Simulation summary

crystal; space group; method; volume [Å³ per atom]
Ti₃Si; Pm3̄m, cubic; r²SCAN; 15.5
TiW₇; P4/mmm, tetragonal; r²SCAN; 15.8